First-principles data

crystal & symmetry & case & theory & remark & result \\
\hline
cubic Co1 Cu1 Ti2 & Fm$\bar{3}$m, No. 225 & Ni substitutional on Cu ($\mathrm{Ni_{Cu}}$), 1 out of 8 & PBEsol & - & N(E) within ~0.4 eV of E$_F$ 1.192 states/eV per atom \\
Mo5Al3 & I4/mcm & (001) surface, 6.6 Å film & r2SCAN & - & average nearest-neighbor distance ⟨d$_{NN}$⟩ 2.604 Å; height difference between the highest and lowest nuclei in the film 4.947 Å; minimum interatomic distance 2.456 Å \\
Ta4Nb2TiC7 & Cm & neutral Ta-on-Nb antisite (site 2 of 2), 42-atom cell & LDA & doubtful & N(E) within ~0.4 eV of E$_F$ 0.344 states/eV per atom \\
rhombohedral ordered Hg$_{0.2}$Zn$_{0.8}$Se$_{0.4}$Te$_{0.6}$ & R3m, No. 160 & (11$\bar{2}$0) facet, 8.5 Å thick film & r2SCAN & - & ionization potential (IP) 5.53 eV \\